Computed values

RPBE run on Ga2O3, (100)-oriented slab, ~12 Å thick, outermost Ga replaced by In finished: computed band gap E_g = 2.37 eV
DFT (LDA) run on TaMoS2Se2 in P3m1, No. 156, antimony substituting for selenium (Sb_Se) (next to 3 Mo), 1 in every 8 substituted (remark: doubtful) finished: electronic density of states near the Fermi level (within about 0.4 eV) = 0.525 states/eV per atom